Calculated properties

At the TASK level, an O vacancy with 2 N in place of 2 O beside it near the interface of amorphous SiO2 on amorphous InGaZnO4 (6.4 Å into the amorphous InGaZnO4 from interface 1) (remark: one site in one model; a metastable level in HSE06; the glass itself may hold the carrier; a nearby site is lower; a lower state of another sort isn't counted; includes a wider rearrangement of the stack; an unsure charge correction; the same calculation in HSE06 missed its lab check) shows a defect level (+4/+3) above EV of a-InGaZnO4 of 0.39 eV.